According to r²SCAN, the Si_C substitutional defect near the nitrided SiO2/4H-SiC(11-20) interface (3.8 Å into the 4H-SiC from interface 2, at a site bonded to 4 Si) (remark: one site in one model; shallow levels aren't counted) has an equilibrium defect charge at E_F − E_V = 0, referenced to the 4H-SiC valence band of 1 e and a stable charge state for E_F at the 4H-SiC conduction band minimum of 0.00 e.
According to r2SCAN+rVV10//rev-vdW-DF2, the reaction Ti(CH3CH(CH3)O)4* → Ti(CH3CH(CH3)O)3(CH3C(CH3)O)* + H* on Si/Ti-terminated C54-TiSi2(131) (axes a < b < c) (remark: this method puts whole depositions too far uphill) has an energy change of the surface reaction, each species adsorbed on its own of 0.24 eV.
According to HSE06 on r2SCAN geometries, an In atom (bonded to 5 O; 2.81 Å from the defect) at interstitial H (charge -1; as H on metal; nearest metals Zn at 1.6 Å, Zn at 2.2 Å, Zn at 2.7 Å, In at 2.8 Å and Zn at 3.0 Å) in amorphous InZnO_x (In/Zn = 2/1) (remark: such values missed their lab check, which had only other elements; a learned potential made the glass; usually not the lowest form at this charge; includes a lasting rearrangement of the glass) has a ¹¹⁵In quadrupole coupling C_Q (eQV_zz/h) of 366 MHz.
According to r2SCAN+rVV10, the band of the bend of OH bonded to Ga and In (the highest in wavenumber of 4 such; one mode per cell) at the reacting site before the step O-H* + O-AlCl2* → (O)2AlCl* + HCl (earlier: AlCl3 monomer binds at O-H and loses Cl as HCl) on amorphous InGaZnO4 with 6.9 OH per nm² (1.2 nm² cell) (remark: such values missed their lab check in r2SCAN+rVV10; one small patch, and a learned potential made the glass; other bonds also changed, which the equation doesn't show) has a ν̃_harm of 1089 cm-1 and a harmonic wavenumber with deuterium substituted for hydrogen of 802 cm-1.
According to DD-PBE0 on HSE06 geometries, a pair made of a C interstitial and a substitutional Ga impurity at the Si site in 4H-silicon carbide (4H polytype, charge 0, spin 1/2, on the quasi-cubic site of Si, about Cs symmetry, nucleus: C with 4 Si at 1.86 to 1.90 Å, 3.02 Å from the atom with the most spin, mean of 2 alike) has an isotropic ¹³C hyperfine coupling constant of 11.2 MHz, an anisotropic ¹³C HFC A_aniso (A∥ = A_iso + 2A_aniso) of 1.92 MHz and a Voronoi spin population of the atom of 0.018 electrons.
According to r²SCAN, Ti substituting for Al at the coincidence interface of IrAl(110) with O-terminated α-quartz SiO2(0001) (one solute atom per 1.27 nm², matched at 10:6 surface cells, rotated by 0°, SiO2 strained by 1.4% and -0.6%) (remark: not checked against measurements; an idealized interface, with no sites tried inside the SiO2; the partner has distorted; the host has moments that may be an artifact; the conductor would break within itself first; the fracture surfaces are metastable; the bare oxygen-rich face may have a lower form) has a surface segregation energy of a substitutional solute from bulk IrAl onto the IrAl fracture surface (< 0 when bound) of -0.60 eV.
According to HSE06 on r2SCAN geometries, Zn2SnO4 (P4122) with Ta on 25% of the Sn sites (3.1×10²¹ cm⁻³) (periodic array of neutral dopants, at the undoped r2SCAN lattice, no spin-orbit coupling) (remark: this method missed its lab check) has a Moss–Burstein shift from rigid-band filling of the pure host to the same electron concentration of 1.940 eV, an optical mass for the same number of electrons added to the frozen bands of the undoped host of 0.567 m_0 and an unscreened ħω_p (undoped host, rigid bands, same electron concentration) of 2.74 eV.
According to CCSD(T)//ωB97X-D3(BJ), the reaction of RuOF4 with HBr to form RuOBrF3 and HF in the gas phase (remark: the same calculation in ωB97M-V missed its lab check on activation energies; part of the path wasn't followed, so the barrier may be higher; its basis overbinds saddles with such heavy atoms, so the barrier is probably too low) has an activation enthalpy at 298 K relative to the separated reactants on the singlet surface of 30.8 kJ/mol.
According to r2SCAN+rVV10, the removal of one surface atom as CCl2(g) on diamond(111), with one H on each top C atom, after replacing 9.1 H per nm² by Cl (0.88 nm² cell) (remark: not checked against measurements; an upper bound) has an energy cost of removal at the easiest site found, with any ligands abstracted from the surface of 7.28 eV.
At the r²SCAN level, an O atom (bonded to 4 In; 3.86 Å from the defect) at interstitial H (charge +1; as a hydroxyl; nearest metals In at 2.5 Å, Ga at 2.5 Å, Zn at 2.9 Å, In at 2.9 Å and In at 3.1 Å) in amorphous mixed oxide of indium, gallium and zinc in the atomic proportions 5:1:3 (remark: not checked against measurements; a learned potential made the glass; includes a lasting rearrangement of the glass; without the cell's charged background, about 0.2 eV higher per unit of positive charge; with the core hole its sign may differ) shows an initial-state oxygen 1s core-electron binding energy minus its mean value in the film without defects of 0.18 eV and an O 1s binding energy shift in the initial-state approximation, relative to the same atom without the defect of 0.03 eV.
According to RPBE, a near-interface Si dangling-bond defect (two Ge neighbors, one Si neighbor) in HfO2/SiO2/strained Si0.75Ge0.25(001) (lattice-matched in plane to Si) (0.6 Å into the Si0.75Ge0.25 from interface 4, the lower (001) face of Si0.75Ge0.25 against SiO2, total charge 0, reaction: Si• + HCl → Si-Cl + H) (remark: one path at one site in one model; not checked against measurements) has a total-energy change from separated reactants to separated products of 2.09 eV.
According to rev-vdW-DF2, CH3C(O)CHC(CH2)O* + O* → CH2C(O)CHC(CH2)O* + OH* on Rh(100) (remark: not checked against measurements) has an energy change of the surface reaction, each species adsorbed on its own of -0.47 eV.